According to DFT (LDA), the hexagonal V-W compound V₂W (101̄0) surface (space group P6₃/mmc, no. 194) (film 4.2 angstroms in thickness) has a density of states within about 0.2 eV of the Fermi energy of 1.878 states/eV per atom.
At the DFT-r2SCAN level, the (101) face of tetragonal strontium tin phosphide (Sr₄SnP) (space group P4/mmm, no. 123) (film 8.7 angstroms in thickness) shows a density of states within about 0.2 eV of the Fermi energy of 0.477 states/eV per atom.
According to DFT-r2SCAN, the tetragonal Pd-In compound PdIn₂ (100) surface (space group I4/mcm, no. 140) (film 6.5 angstroms in thickness) (remark: doubtful) has a density of states within about 0.2 eV of the Fermi energy of 0.476 states/eV per atom.
At the DFT-HSE06 level, the (100) face of orthorhombic nickel sulfide (NiS₂) (space group Pnnm, no. 58) (film 13.6 angstroms in thickness) shows a density of states within about 0.2 eV of the Fermi energy of 0.569 states/eV per atom.
At the DFT-r2SCAN level, the (010) face of monoclinic cadmium mercury oxide (Cd₅HgO₆) (space group C2/m, no. 12) (film 10.0 angstroms in thickness) shows a density of states within about 0.2 eV of the Fermi energy of 0.186 states/eV per atom.
According to DFT (LDA), the (001) face of orthorhombic chromium germanide (CrGe₂) (space group Pnma, no. 62) (film 12.3 angstroms in thickness) has a density of states within about 0.2 eV of the Fermi energy of 0.524 states/eV per atom, a spin polarisation near the Fermi level of -4.88 % and a largest on-site spin moment of 3.227 Bohr magnetons.
At the DFT-r2SCAN level, the tetragonal Mo-Ir compound MoIr₂ (001) surface (space group I4₁/amd, no. 141) (film 5.8 angstroms in thickness) shows a density of states within about 0.2 eV of the Fermi energy of 1.257 states/eV per atom.
At the r2SCAN+SOC level, tetragonal lanthanum copper iridium germanide (LaCuIrGe₂) (space group I4̄m2, no. 119) shows a density of states within about 0.2 eV of the Fermi energy of 0.578 states/eV per atom.